Simulation summary

| compound | space group | system | method | remark | result |
|---|---|---|---|---|---|
| Li2LuCl5 | I4/m, #87 | under uniaxial strain of -2.25% in the [110] direction, other dimensions fixed | MACE-MPA-0+D3(BJ) (machine-learned potential) | - | strain-induced change in total energy 1.345 meV atom⁻¹; tension-positive uniaxial stress -0.822 GPa |
| CrTiCN | Cm | +2% biaxial strain in the (001) plane | DFT (PBEsol) | - | DOS within ~0.4 eV of EF 0.367 states/eV per atom; maximum site-projected spin moment 1.596 μB; strain-induced change in total energy 12.85 meV atom⁻¹; average in-plane stress (tensile positive) 11.38 GPa |
| cuprite (Cu2O) | - | (001) plane strained biaxially by +1.5% | DFT (PBEsol) | - | strain-induced change in total energy 0.722 meV atom⁻¹; average in-plane stress (tensile positive) 0.650 GPa |
| MgSnH3 | Cmcm | at 4 GPa | DFT (PBEsol) | - | DOS within ~0.2 eV of EF 0.167 states/eV per atom |
| In2GaAl3N6 | P3m1, #156 | - | HSE06@PBE | - | calculated direct band gap 2.092 eV |
| CdZn2In2O6 | R3m, #160 | (11-20) plane strained biaxially by +1.6% | rSCAN | - | mh* (harmonic average over directions) 1.144 m0 |
| Sc2GaAlO6 | P-6m2, #187 | - | SevenNet-l3i5 (machine-learned potential) | - | bulk elastic modulus 186 GPa |
| delta2-MoN | - | - | DFT (PBE) | - | DOS within ~0.2 eV of EF 0.486 states/eV per atom; mean carrier speed at the Fermi energy 6.852 10⁵ m/s |
| Zr2GeSiO8 | I-4, #82 | - | r2SCAN meta-GGA | - | calculated direct band gap 4.779 eV |
| Sn5SSeTe3 | I4mm, #107 | (110) plane strained biaxially by +2% | DFT (PBE) | - | strain along the (110) plane normal -0.248 % |
| Cd2Bi2Te5 | P-3m1, #164 | +1.5% [1-100] uniaxial strain | rev-vdW-DF2 | - | ⟨ε⊥⟩ -0.518 % |
| Mn6IrNi | P4/mmm, #123 | - | MACE-MPA-0 (machine-learned potential) | - | c44 156.1 GPa; ν_VRH 0.161; longitudinal wave speed cL in a polycrystal 5.201 km/s; aggregate shear-wave velocity VS 3.305 km/s; θD from the mean sound velocity 473.9 K |
| Mg2Co3Ni3C2 | P-4m2, #115 | - | RPBE | - | volume per atom 11.2 Å^3/atom |
| SiI3 | C2/m, #12 | - | r2SCAN+D3(BJ) | - | mean distance between the I site and its first-shell neighbors 2.441 Å |
| Cu3PS2Se2 | C2 | +4.5% shear strain between [100] and [010] | DFT (PBE) | - | calculated direct band gap 0.479 eV |
| PbSiGe2 | P-4m2 | - | AM05 | - | volume per atom 26.2 Å^3/atom |
| MnPdTe2 | P-3m1, #164 | under uniaxial strain of -1.5% in the [0001] direction, other dimensions fixed | DFT-LDA | - | DOS within ~0.2 eV of EF 0.574 states/eV per atom; degree of spin polarisation around EF 3.26 %; maximum site-projected spin moment 3.553 μB |
| Sc2O2Se | I4/mmm, #139 | at 5 GPa | HSE06 hybrid DFT | - | calculated direct band gap 3.219 eV |
| alpha-Li3Sb | - | - | WC | - | bulk elastic modulus 30 GPa |
| VPtS2Se2 | - | sheet, cell parameters taken from VSnS2Se2 | DFT-LDA | - | DOS within ~0.2 eV of EF 0.385 states/eV per atom; degree of spin polarisation around EF 81.48 %; maximum site-projected spin moment 1.095 μB |
| Ca2CoVO6 | P4/mmm, #123 | - | DFT (PBE) | - | DOS within ~0.2 eV of EF 0.429 states/eV per atom; degree of spin polarisation around EF -65.68 % |
| CdZnSSe | P3m1, #156 | at 4 GPa | DFT (PBEsol) | without LO-TO splitting | maximum zone-center phonon frequency (no LO-TO splitting) 303 cm-1 |
| ZrTi7N8 | C2/m, #12 | (001) plane strained biaxially by +1% | DFT (PBEsol) | - | DOS within ~0.4 eV of EF 0.400 states/eV per atom; strain-induced change in total energy 3.152 meV atom⁻¹; average in-plane stress (tensile positive) 5.510 GPa |
| HfSi3C4 | P-4m2, #115 | - | MACE-MPA-0 (machine-learned potential) | - | minimum optical phonon frequency ω_min at the Γ point (imaginary modes negative) 91.19 cm-1 |